First-principles data

Q: What does r2SCAN give for Ag at the Σ5 symmetric tilt grain boundary with [001] tilt axis and (210) GB plane in bcc W (one solute atom per 0.90 nm²) (remark: not checked against measurements)?
A: The free-surface segregation energy from a substitutional site in bulk W (negative if bound) (solute at its most stable site on either fracture surface) is -3.49 eV.